Computed values

According to r²SCAN, wurtzite magnesium sulphide (P6<sub>3</sub>mc) has an electron DOS effective mass of 0.28 m_0, a conduction band effective density of states N<sub>c</sub> at 300 K of 3.7e+18 cm⁻³, an energy separation to the next conduction band of 1.19 eV, an effective mass of holes of 1.3 m_0, a hole density-of-states effective mass of 1.8 m_0 and a valence band effective density of states N<sub>v</sub> at 300 K of 6.2e+19 cm⁻³.
According to r²SCAN, TaIrCuGa (F-43m) has an electron DOS effective mass of 3.7 m_0, a conduction band effective density of states N<sub>c</sub> at 300 K of 1.8e+20 cm⁻³, an energy separation to the next conduction band of 0.04 eV, an effective mass of holes of 0.95 m_0, a hole density-of-states effective mass of 5.1 m_0 and a valence band effective density of states N<sub>v</sub> at 300 K of 2.9e+20 cm⁻³.
According to r2SCAN+rVV10, monoclinic C<sub>6</sub>H<sub>8</sub>CdN<sub>6</sub>O<sub>6</sub> (P2<sub>1</sub>/c) has an electron DOS effective mass of 14 m_0, a conduction band effective density of states N<sub>c</sub> at 300 K of 1.4e+21 cm⁻³, an energy separation to the next conduction band of 0.00 eV, an effective mass of holes of 3.3 m_0, a hole density-of-states effective mass of 7.5 m_0 and a valence band effective density of states N<sub>v</sub> at 300 K of 5.1e+20 cm⁻³.
According to r²SCAN, rhombohedral Cr2 K2 O8 Pb1 (R-3m) has an electron DOS effective mass of 6.0 m_0, a conduction band effective density of states N<sub>c</sub> at 300 K of 3.7e+20 cm⁻³, an energy separation to the next conduction band of 0.00 eV, an effective mass of holes of 5.9 m_0, a hole density-of-states effective mass of 15 m_0 and a valence band effective density of states N<sub>v</sub> at 300 K of 1.4e+21 cm⁻³.
At the r²SCAN level, Ba3SrSb2O9 (P-3m1) shows an electron DOS effective mass of 0.33 m_0, a conduction band effective density of states N<sub>c</sub> at 300 K of 4.8e+18 cm⁻³, an energy separation to the next conduction band of 3.24 eV, an effective mass of holes of 2.5 m_0, a hole density-of-states effective mass of 5.6 m_0 and a valence band effective density of states N<sub>v</sub> at 300 K of 3.3e+20 cm⁻³.
According to r²SCAN, Li6OsN4 (P42/nmc) has an electron DOS effective mass of 10 m_0, a conduction band effective density of states N<sub>c</sub> at 300 K of 8.1e+20 cm⁻³, an E(next same-spin CB) − E(lowest CB) of 0.08 eV, an effective mass of holes of 7.4 m_0, a hole density-of-states effective mass of 16 m_0 and a valence band effective density of states N<sub>v</sub> at 300 K of 1.7e+21 cm⁻³.
At the r2SCAN+rVV10 level, triclinic C<sub>20</sub>H<sub>24</sub>N<sub>2</sub>O<sub>10</sub> (P-1) shows an electron DOS effective mass of 3.5 m_0, a conduction band effective density of states N<sub>c</sub> at 300 K of 1.6e+20 cm⁻³, an energy separation to the next conduction band of 0.98 eV, an effective mass of holes of 2.3 m_0, a hole density-of-states effective mass of 4.7 m_0 and a valence band effective density of states N<sub>v</sub> at 300 K of 2.6e+20 cm⁻³.
According to r²SCAN, rhombohedral B2 O6 Pb1 Ra1 (R-3) has an electron DOS effective mass of 0.88 m_0, a conduction band effective density of states N<sub>c</sub> at 300 K of 2.1e+19 cm⁻³, an energy separation to the next conduction band of 3.53 eV, an effective mass of holes of 5.7 m_0, a hole density-of-states effective mass of 11 m_0 and a valence band effective density of states N<sub>v</sub> at 300 K of 9.2e+20 cm⁻³.
According to r2SCAN+rVV10, cubic Cl6 Cu1 Rb2 Sc1 (Fm-3m) has an electron DOS effective mass of 19 m_0, a conduction band effective density of states N<sub>c</sub> at 300 K of 2e+21 cm⁻³, an energy separation to the next conduction band of 0.00 eV, an effective mass of holes of 2.2 m_0, a hole density-of-states effective mass of 13 m_0 and a valence band effective density of states N<sub>v</sub> at 300 K of 1.2e+21 cm⁻³.
According to r2SCAN+rVV10, monoclinic H5 N1 O7 S2 (P2<sub>1</sub>/c) has an electron DOS effective mass of 0.61 m_0, a conduction band effective density of states N<sub>c</sub> at 300 K of 1.2e+19 cm⁻³, an energy separation to the next conduction band of 0.70 eV, an effective mass of holes of 24 m_0, a hole density-of-states effective mass of 15 m_0 and a valence band effective density of states N<sub>v</sub> at 300 K of 1.5e+21 cm⁻³.
At the r2SCAN+rVV10 level, chalcopyrite AgInSe2 (I-42d) shows an electron DOS effective mass of 0.066 m_0, a conduction band effective density of states N<sub>c</sub> at 300 K of 4.2e+17 cm⁻³, an energy separation to the next conduction band of 2.24 eV, an effective mass of holes of 0.51 m_0, a hole density-of-states effective mass of 0.61 m_0 and a valence band effective density of states N<sub>v</sub> at 300 K of 1.2e+19 cm⁻³.
According to r²SCAN, Rb2MgZn2S4 (C2/m) has an electron DOS effective mass of 0.28 m_0, a conduction band effective density of states N<sub>c</sub> at 300 K of 3.8e+18 cm⁻³, an energy separation to the next conduction band of 0.63 eV, an effective mass of holes of 1.7 m_0, a hole density-of-states effective mass of 6.6 m_0 and a valence band effective density of states N<sub>v</sub> at 300 K of 4.2e+20 cm⁻³.